Computed values

1. amorphous Si3N4 with 4.3×10¹⁴ cm⁻² NH2 and 4.3×10¹⁴ cm⁻² NH, reaction N-[C3H7Cl2Si]* + Hf(NMe2)4 → N-Hf(NMe2)3* + [C3H7Cl2Si]NMe2 (Hf(NMe2)4 = tetrakis(dimethylamido)hafnium) at a full inhibitor layer of trichloro(propyl)silane (bound by Si(nPr)Cl3 + H* → SiC3H7Cl2* + HCl; 2.6 per nm²), less one molecule per cell,, supercell area of 1.16 nm²: ωB97M-V//r²SCAN+rVV10 (remark: not checked against measurements; its edge-sharing tetrahedra may be unusually reactive; one patch of a glass that a learned potential made; the slab has a lower form) ΔE, separated reactants → adsorbed products -0.66 eV
2. bare (010) surface of β-Ga2O3, reaction Ga* + 3 HCl(g) + CO(g) → Ga vacancy holding 3 H + GaCl3(CO)(g) at a top Ga atom (originally bonded to 3 O), cell area 1.37 nm²: ωB97M-V//r²SCAN+rVV10 (remark: not checked against measurements; the surface is metastable, as it has a lower form) energy of the overall reaction per atom removed -4.19 eV